Computed values

Q: What does OrbMol (a learned potential, on PBE0 structures) give for the reaction of two HF with H3Si-OH?
A: The barrier is -0.023 eV and the reaction energy is -0.436 eV.

Task: estimate the PET-MAD (a learned potential) result for P migration along the Si⁰–Si²⁺–CH2 path (CH2 replacing O) at the Si(111)/SiO2 interface under -3.1% strain (model A, entry 60: Si–Si = 2.39 Å, Si–O–Si = 147°).
Answer: energy change in the hop 0.953 eV and migration barrier 1.10 eV